formula; system; method; remark; result
Y-doped wurtzite Al₀.₆₇Sc₀.₃₃N with Y on 2.08% of cation sites; zero stress, single Al₃₁Sc₁₆YN₄₈ SQS, monodomain state; r2SCAN+rVV10; this method missed its lab check; "piezoelectric coefficient d33 24.1 pm/V; piezoelectric coefficient d31 -8.8 pm/V; piezoelectric coefficient d15 -2.5 pm/V; thin-film piezoelectric coefficient d33,f along c, substrate-clamped 12.55 pm/V"
polar orthorhombic (Pca21) ZrO2 with S on 3.12% of the anion sites; zero stress, Zr₃₂O₆₂S₂ supercell, single domain, axis 1 ∥ long axis, axis 3 ∥ P (fluorite reference); DFT (PBEsol); not checked against measurements; "piezoelectric coefficient d33 -3.2 pm/V; piezoelectric coefficient d31 -1.3 pm/V; piezoelectric coefficient d32 -3.5 pm/V; piezoelectric coefficient d15 -2.7 pm/V; piezoelectric coefficient d24 10.7 pm/V; thin-film piezoelectric coefficient d33,f along c, substrate-clamped -4.92 pm/V"
substoichiometric polar Pca2_1 Hf₀.₇₅Zr₀.₂₅O₂ with uncompensated oxygen vacancies occupying 3.12% of the O sublattice; unstressed, one Hf₂₄Zr₈O₆₂ special quasi-random structure, single-domain, long axis labelled 1, positive 3 along the polarization relative to the fluorite parent phase; DFT-LDA; not checked against measurements; "piezoelectric coefficient d33 -4.4 pm/V; piezoelectric coefficient d31 -0.7 pm/V; piezoelectric coefficient d32 -1.9 pm/V; piezoelectric coefficient d15 -1.5 pm/V; piezoelectric coefficient d24 7.7 pm/V; thin-film piezoelectric coefficient d33,f along c, substrate-clamped -5.35 pm/V"
Hf₀.₅Zr₀.₅O₂ (polar orthorhombic, No. 29) doped with Sc and Ta on 12.5% and 12.5% of the cation sites respectively; unstressed, one Hf₁₂Zr₁₂Sc₄Ta₄O₆₄ special quasi-random structure, single-domain, long axis labelled 1, positive 3 along the polarization relative to the fluorite parent phase; r2SCAN meta-GGA; not checked against measurements; "piezoelectric coefficient d33 -1.7 pm/V; piezoelectric coefficient d31 -5.7 pm/V; piezoelectric coefficient d32 -2.1 pm/V; piezoelectric coefficient d15 -4.9 pm/V; piezoelectric coefficient d24 7.2 pm/V; thin-film piezoelectric coefficient d33,f along c, substrate-clamped -3.73 pm/V"
wurtzite GaN doped with Sc (25% of all cation sites), with the dopants filling adjacent c-planes in sequence; relaxed lattice, Ga₃₆Sc₁₂N₄₈ simulation cell, single ferroelectric domain; r2SCAN+rVV10; this method missed its lab check; "piezoelectric coefficient d33 3.7 pm/V; piezoelectric coefficient d31 -1.7 pm/V; piezoelectric coefficient d15 -7.9 pm/V; thin-film piezoelectric coefficient d33,f along c, substrate-clamped 2.54 pm/V"
polar orthorhombic (space group No. 29) Hf₀.₅Zr₀.₅O₂ co-substituted with La (6.25% of cation sites) and Ce (3.12% of cation sites) plus compensating O-site vacancies (1.56% of O sites); unstressed, one Zr₁₅Hf₁₄La₂CeO₆₃ special quasi-random structure, single-domain, long axis labelled 1, positive 3 along the polarization relative to the fluorite parent phase; r2SCAN+rVV10; not checked against measurements; "piezoelectric coefficient d33 -2.9 pm/V; piezoelectric coefficient d31 -1.6 pm/V; piezoelectric coefficient d32 -2.6 pm/V; piezoelectric coefficient d15 -2.6 pm/V; piezoelectric coefficient d24 8.0 pm/V; thin-film piezoelectric coefficient d33,f along c, substrate-clamped -4.27 pm/V"
polar orthorhombic (Pca21) HfO2 with Y on 6.25% of the cation sites and Ta on 6.25% of the cation sites; stress-free, one quasi-random Hf28Y2Ta2O64 cell, single domain, axis 1 the long one and 3 along the polarization as counted from fluorite; r2SCAN meta-GGA; not checked against measurements; "piezoelectric coefficient d33 -1.7 pm/V; piezoelectric coefficient d31 -4.1 pm/V; piezoelectric coefficient d32 -1.7 pm/V; piezoelectric coefficient d15 -3.3 pm/V; piezoelectric coefficient d24 7.0 pm/V; thin-film piezoelectric coefficient d33,f along c, substrate-clamped -3.32 pm/V"
polar orthorhombic (Pca21) ZrO₂ with Sn on 18.8% of the cation sites; unstressed, one Zr₂₆Sn₆O₆₄ special quasi-random structure, single-domain, long axis labelled 1, positive 3 along the polarization relative to the fluorite parent phase; DFT-LDA; "not checked against measurements; uncertain, as one strain is very soft"; "piezoelectric coefficient d33 -5.5 pm/V; piezoelectric coefficient d31 -7.9 pm/V; piezoelectric coefficient d32 -1.8 pm/V; piezoelectric coefficient d15 -5.6 pm/V; piezoelectric coefficient d24 5.2 pm/V"
Ga-doped wurtzite Al₀.₇₅Sc₀.₂₅N with Ga on 50% of cation sites; zero stress, single Ga₂₄Sc₁₂Al₁₂N₄₈ SQS, monodomain state; DFT-LDA; the same calculation in r2SCAN+rVV10 missed its lab check; "piezoelectric coefficient d33 11.1 pm/V; piezoelectric coefficient d31 -4.5 pm/V; piezoelectric coefficient d15 -3.6 pm/V; thin-film piezoelectric coefficient d33,f along c, substrate-clamped 6.78 pm/V"
polar orthorhombic (Pca21) HfO2 with Nb on 6.25% of the cation sites and N on 3.12% of the anion sites; stress-free, one quasi-random Hf30Nb2O62N2 cell, single domain, axis 1 the long one and 3 along the polarization as counted from fluorite; DFT (PBEsol); not checked against measurements; "piezoelectric coefficient d33 -1.6 pm/V; piezoelectric coefficient d31 -3.5 pm/V; piezoelectric coefficient d32 -2.2 pm/V; piezoelectric coefficient d15 -3.5 pm/V; piezoelectric coefficient d24 8.5 pm/V; thin-film piezoelectric coefficient d33,f along c, substrate-clamped -3.34 pm/V"
ZrO₂ (polar orthorhombic, No. 29) doped with Sc and V on 9.38% and 9.38% of the cation sites respectively; unstressed, one Zr₂₆Sc₃V₃O₆₄ special quasi-random structure, single-domain, long axis labelled 1, positive 3 along the polarization relative to the fluorite parent phase; r2SCAN+rVV10; "not checked against measurements; functionals disagree widely"; "piezoelectric coefficient d33 -0.8 pm/V; thin-film piezoelectric coefficient d33,f along c, substrate-clamped -2.55 pm/V"
wurtzite GaN with La on 25% of the cation sites; stress-free, one quasi-random Ga36La12N48 cell, single domain; DFT (PBEsol); the same calculation in r2SCAN+rVV10 missed its lab check; "piezoelectric coefficient d33 9.3 pm/V; piezoelectric coefficient d31 -5.3 pm/V; piezoelectric coefficient d15 -10.8 pm/V; thin-film piezoelectric coefficient d33,f along c, substrate-clamped 4.78 pm/V"
polar orthorhombic (Pca21) ZrO2 with La on 6.25% of the cation sites and W on 3.12% of the cation sites; stress-free, one quasi-random Zr29La2WO64 cell, single domain, axis 1 the long one and 3 along the polarization as counted from fluorite; DFT (PBEsol); not checked against measurements; "piezoelectric coefficient d33 -3.2 pm/V; piezoelectric coefficient d31 -4.1 pm/V; piezoelectric coefficient d32 -2.5 pm/V; piezoelectric coefficient d15 -3.7 pm/V; piezoelectric coefficient d24 10.0 pm/V; thin-film piezoelectric coefficient d33,f along c, substrate-clamped -5.31 pm/V"
wurtzite Al0.67Sc0.33N with Lu on 2.08% of the cation sites; stress-free, one quasi-random Al31Sc16LuN48 cell, single domain; DFT (PBEsol); the same calculation in r2SCAN+rVV10 missed its lab check; "piezoelectric coefficient d33 32.4 pm/V; piezoelectric coefficient d31 -11.6 pm/V; piezoelectric coefficient d15 -2.5 pm/V; thin-film piezoelectric coefficient d33,f along c, substrate-clamped 15.25 pm/V"
Mg-doped wurtzite BeO with Mg on 41.7% of cation sites; zero stress, single Be₂₈Mg₂₀O₄₈ SQS, monodomain state; DFT (PBEsol); "not checked against measurements; uncertain, as one strain is very soft"; "piezoelectric coefficient d33 17.0 pm/V; piezoelectric coefficient d31 -7.2 pm/V; piezoelectric coefficient d15 -2.8 pm/V"
polar orthorhombic (space group No. 29) Hf₀.₅Zr₀.₅O₂ co-substituted with La (12.5% of cation sites) and Ge (6.25% of cation sites) plus compensating O-site vacancies (3.12% of O sites); unstressed, one Hf₁₃Zr₁₃La₄Ge₂O₆₂ special quasi-random structure, single-domain, long axis labelled 1, positive 3 along the polarization relative to the fluorite parent phase; DFT (PBEsol); not checked against measurements; "piezoelectric coefficient d33 -1.1 pm/V; piezoelectric coefficient d31 0.3 pm/V; piezoelectric coefficient d32 -0.9 pm/V; piezoelectric coefficient d15 6.9 pm/V; piezoelectric coefficient d24 20.1 pm/V; thin-film piezoelectric coefficient d33,f along c, substrate-clamped -1.35 pm/V"